MgAl6O10 (Cm) | r2SCAN with spin–orbit coupling | valence spin splitting 0.00 meV | conduction spin splitting 0.00 meV
C8H6O4 (P-1) | r2SCAN with spin–orbit coupling | valence spin splitting 0.00 meV | valence spin splitting coefficient α 0.00 eV Å | conduction spin splitting 0.00 meV | conduction spin splitting coefficient α 0.00 eV Å
SrGeSe2 (C2/c) | r2SCAN with spin–orbit coupling | valence spin splitting 0.00 meV | valence spin splitting coefficient α 0.00 eV Å | conduction spin splitting 0.00 meV | conduction spin splitting coefficient α 0.00 eV Å
RbH2Cl (Pmmn) | r2SCAN with spin–orbit coupling | valence spin splitting 0.00 meV | valence spin splitting coefficient α 0.00 eV Å | conduction spin splitting 0.00 meV | conduction spin splitting coefficient α 0.00 eV Å
BaCa(OH)2Cl2 (P3m1) | r2SCAN with spin–orbit coupling | valence spin splitting 59 meV | conduction spin splitting 0.00 meV
C5H4Cl2N2O (Pna21) | r2SCAN with spin–orbit coupling | valence spin splitting 3 meV | conduction spin splitting 0.00 meV
RhGeTe (P21) | r2SCAN with spin–orbit coupling | valence spin splitting 240 meV | conduction spin splitting 32 meV | conduction spin splitting coefficient α 0.37 eV Å
Na7PaS6 (R3) | r2SCAN with spin–orbit coupling | valence spin splitting 11 meV | conduction spin splitting 3 meV
WSb2O6 (P21) | r2SCAN with spin–orbit coupling | valence spin splitting 0.00 meV | valence spin splitting coefficient α 0.10 eV Å | conduction spin splitting 190 meV | conduction spin splitting coefficient α 0.80 eV Å
ZnGa2Te3S (P1) | r2SCAN with spin–orbit coupling | valence spin splitting 15 meV | valence spin splitting coefficient α 0.45 eV Å | conduction spin splitting 9 meV | conduction spin splitting coefficient α 0.42 eV Å
AuIn5S8 (F-43m) | r2SCAN with spin–orbit coupling | valence spin splitting 57 meV | conduction spin splitting 0.00 meV
K2Zn2O3 (C2/m) | r2SCAN with spin–orbit coupling | valence spin splitting 0.00 meV | valence spin splitting coefficient α 0.00 eV Å | conduction spin splitting 0.00 meV | conduction spin splitting coefficient α 0.00 eV Å
CuGaICl3 (P1) | r2SCAN with spin–orbit coupling | valence spin splitting 2 meV | valence spin splitting coefficient α 0.06 eV Å | conduction spin splitting 10 meV | conduction spin splitting coefficient α 0.23 eV Å
C10H10N2O8S2Zn (P-1) | r2SCAN with spin–orbit coupling | valence spin splitting 0.00 meV | valence spin splitting coefficient α 0.00 eV Å | conduction spin splitting 0.00 meV | conduction spin splitting coefficient α 0.00 eV Å
NaSbBr4 (C2) | r2SCAN with spin–orbit coupling | valence spin splitting 8 meV | conduction spin splitting 34 meV
FrNa2TaSe4 (I-42m) | r2SCAN with spin–orbit coupling | valence spin splitting 7 meV | conduction spin splitting 2 meV | conduction spin splitting coefficient α 0.06 eV Å
Bi2MgS4 (R-3m) | r2SCAN with spin–orbit coupling | valence spin splitting 0.00 meV | valence spin splitting coefficient α 0.00 eV Å | conduction spin splitting 0.00 meV | conduction spin splitting coefficient α 0.00 eV Å
CdI (P-3m1) | r2SCAN with spin–orbit coupling | valence spin splitting 0.00 meV | valence spin splitting coefficient α 0.00 eV Å | conduction spin splitting 0.00 meV | conduction spin splitting coefficient α 0.00 eV Å
Ba4AlNbO8 (Cmmm) | r2SCAN with spin–orbit coupling | valence spin splitting 0.00 meV | valence spin splitting coefficient α 0.00 eV Å | conduction spin splitting 0.00 meV | conduction spin splitting coefficient α 0.00 eV Å
AgNbO3 (Pbcm) | r2SCAN with spin–orbit coupling | valence spin splitting 0.00 meV | valence spin splitting coefficient α 0.00 eV Å | conduction spin splitting 0.00 meV | conduction spin splitting coefficient α 0.00 eV Å
BaCu2F8 (C2) | r2SCAN with spin–orbit coupling | valence spin splitting 4 meV | conduction spin splitting 5 meV
K2Na4Ge2O7 (P21) | r2SCAN with spin–orbit coupling | valence spin splitting 3 meV | conduction spin splitting 0.00 meV
C19H20O4 (P1) | r2SCAN with spin–orbit coupling | valence spin splitting 0.00 meV | conduction spin splitting 0.00 meV
Si3PH9 (P21/c) | r2SCAN with spin–orbit coupling | valence spin splitting 0.00 meV | valence spin splitting coefficient α 0.00 eV Å | conduction spin splitting 0.00 meV | conduction spin splitting coefficient α 0.00 eV Å